Simulation summary

Q: What does vdW-DF give for O-site Cl in anatase-type zirconium(IV) oxide (1-in-20 replacement)?
A: The theoretical largest gap near EF is 3.781 eV and the theoretical E_LUMO − E_HOMO is 0.000 eV.
Experiment gives undoped ZrO2 (phase not stated) a band gap of 6.0 eV (298 K).

Task: estimate the PBEsol result for zincblende Si0.5Ge0.5.
Answer: incompressibility 81 GPa

Task: estimate the PBEsol result for a neutral Li interstitial in Ta2Si3C5 [R3m] (40-atom cell).
Answer: N(E) within ~0.4 eV of EF 0.273 states/eV per atom

Q: What does r2SCAN give for a neutral vacant Li site (site 1 of 2) in beta-lithium orthophosphate (32 atoms/cell)?
A: The total spin magnetic moment of the cell is 1 μB and the maximum site-projected spin moment is 0.096 μB.

Q: What does PBEsol give for a 2D sheet of Nb3SnSe8?
A: The avg. NN distance rNN is 2.601 Å, the out-of-plane distance between the outermost atoms is 3.150 Å, the unit-cell parameter a is 7.289 Å and the average distance from Se to its 3 nearest neighbors is 2.627 Å.

Q: What does PBE give for the (0 0 1) surface plane of tin difluoride [P4_12_12, No. 92] (10.6 Å slab)?
A: The electron affinity (EA) is 2.36 eV.

Task: estimate the PBEsol result for ordered Zr0.5Ti0.5Si [Pmn2_1, No. 31].
Answer: unit-cell parameter a 3.699 Å, b 6.697 Å, c-axis lattice parameter 5.138 Å, density 5.095 g/cm^3, avg. NN distance rNN 2.524 Å and shortest interatomic distance 2.425 Å

Task: estimate the PBE result for Na3LiC4 [Pmm2].
Answer: highest zone-center phonon frequency of the computed cell 1881 cm-1

Task: estimate the rev-vdW-DF2 result for neutral Se on the Ge site in rhombohedral germanium(II) selenide (32 atoms/cell).
Answer: mean outward relaxation of the nearest neighbours around the defect 0.211 Å and maximum host-atom displacement 0.211 Å

Q: What does rev-vdW-DF2 give for a neutral W vacancy in WMoSe2Te2 [P-6m2] (24-atom cell)?
A: The mean outward relaxation of the nearest neighbours around the defect is 0.022 Å and the maximum host-atom displacement is 0.080 Å.

Q: What does SCAN give for ordered Ge0.25Si0.75 [Pmc2_1, No. 26]?
A: The theoretical bandgap is 0.47 eV.

Task: estimate the PET-OMat-S (machine-learned potential) result for CoAg [P4/nmm, No. 129].
Answer: lowest Γ-point phonon frequency excluding acoustic modes (imaginary reported as negative) 85.18 cm-1

Task: estimate the WC result for the (11-20) surface plane of CdInAlO4 [R3m, No. 160] (5.0 Å slab).
Answer: valence band maximum below the vacuum level 5.60 eV

Task: estimate the r²SCAN+D4 result for the (0001) surface plane of EuMg2Bi2 [P-3m1, No. 164] (7.6 Å slab) (remark: doubtful: it includes the strain energy of another functional's geometry).
Answer: surface energy σ 0.61 J/m2

Q: What does PET-OMAD-S (machine-learned potential) give for a neutral S vacancy in PdSeS [P21/c] (24-atom cell, from the pure elements)?
A: The formation enthalpy is 2.41 eV.

Q: What does PBEsol give for ordered MgSiAs0.5P1.5 [C2, No. 5] (remark: doubtful)?
A: The low-frequency dielectric constant is 11.7.